Computed values

According to DFT (PBEsol), a single Pt adatom at a B step (with a triangular microfacet) of Al(111) (remark: the same calculation in r2SCAN+rVV10 missed its lab check on metal adatoms; the adatom is metastable, as it's lower once it enters or rearranges the surface) has an adatom adsorption energy at the lower step edge, referenced to the isolated atom (negative if bound) of -7.925 eV.